Computed values

Within CCSD(T)//ωB97X-D3(BJ), gaseous WHF3 (name: trifluorohydridotungsten) (remark: not checked against measurements; a ground state's spin is unsure) is found to have an adiabatic electron affinity of 1.55 eV and an anion vertical detachment energy of 2.56 eV.

gaseous AlCl2(CO) (name: carbonyldichloroaluminium) was studied in ωB97M-V//ωB97X-D3(BJ) (remark: not checked against measurements), where its adiabatic electron affinity (the anion is in loosely held pieces) equals 2.17 eV.

gaseous ZrCpMe2 (name: (cyclopentadienyl)dimethylzirconium) was studied in ωB97M-V//ωB97X-D3(BJ) (remark: not checked against measurements; a ground state's spin is unsure), where its adiabatic electron affinity equals 0.30 eV and its anion vertical detachment energy equals 0.37 eV.

gaseous Si(iBu)Cl (name: chloro(isobutyl)silicon) was studied in ωB97M-V//ωB97X-D3(BJ) (remark: not checked against measurements), where its adiabatic electron affinity equals 0.82 eV.